Calculated properties

Y2Fe3Al (P63/mmc), (10-10) surface, 4.5 Å film by r2SCAN -> mean distance to the nearest neighbour 2.553 Å, distance between the film's outermost nuclei 3.262 Å, shortest distance between two atoms 2.288 Å
Mg2Zn5STe6 (R3m) by HSE06 -> computed widest gap near the Fermi level 1.442 eV, computed gap between filled and empty levels 1.442 eV
In7GaAs6Sb2 (Pm) by PET-OMat-S (machine-learned potential) -> formation energy -0.2 eV/atom
BaPdP (P213), substitutional sulfur on the phosphorus site, 1 in 16 by PET-OMat-S (machine-learned potential) -> substitution energy -0.6 eV
Ga3NAsSb (Imm2), (1 0 0) surface, 7.5 Å film by r2SCAN -> surface energy 0.4 J/m2
ZrPtGe (Pnma), (001) surface, 15.3 Å film by r2SCAN+SOC -> surface energy 2.2 J/m2
Zr6PtPd (I4/mmm) by r2SCAN+D3(BJ)-ATM -> computed band gap 0.0 eV
Ti2Ru3Ir3Al4 (Imm2), substitutional rhodium on the iridium site (next to 6 Al, 4 Ir, 2 Ru and 2 Ti), 1 in 6 by HSEsol -> density of states within about 0.4 eV of the Fermi level 0.176 states/eV per atom
CoNi (P-6m2), (11-20) surface, 4.9 Å film by PET-OMat-S (machine-learned potential) -> surface energy 2.5 J/m2
CaMgGa2 (P4/mmm), substitutional aluminum on the magnesium site, 1 in 8 by r2SCAN+D3(BJ)-ATM (remark: doubtful) -> substitution energy 0.4 eV
Y3AgIn5 (P31m), neutral indium interstitial, 27-atom cell by r2SCAN -> density of states within about 0.4 eV of the Fermi level 0.456 states/eV per atom
RbLiSe (P4/nmm), neutral Li-on-Se antisite, 24-atom cell by PBEsol -> mean outward shift of the defect site's first shell of neighbours 0.163 Å, largest shift of a host atom 0.209 Å
Mo2Se3Te, neutral missing tellurium atom in a sheet, 36-atom cell by HSE06 (remark: doubtful) -> electron affinity 4.3 eV
InAl2NAs2 (P3m1), (11-20) surface, 3.9 Å film by r2SCAN+rVV10 -> ionization potential 5.5 eV
Ru2PtAl3 (Cmmm), neutral Al vacancy (14-fold site), 24-atom cell, from the pure elements by r2SCAN+SOC (remark: doubtful: it includes the strain energy of another functional's geometry) -> formation energy 4.6 eV
CaMgCu2P2 (P-3m1) by r2SCAN+D4 -> density of states within about 0.2 eV of the Fermi level 0.055 states/eV per atom